α-cristobalite SiO2(101) surface with 4.9 single silanol groups per nm², band of the antisymmetric C-H stretch of CH3 bonded to Si (6 modes per cell) at the reacting site before the step O-SiMe3* + ZrCp(NMe2)3 → O-Zr(C5H5)(NMe2)2* + SiMe3(NMe2) (earlier: SiMe3(NMe2) binds at O-H and loses NMe2 as HNMe2), 1.6 nm² cell; GGA-PBEsol; average length of the stretching bonds: 1.104 angstrom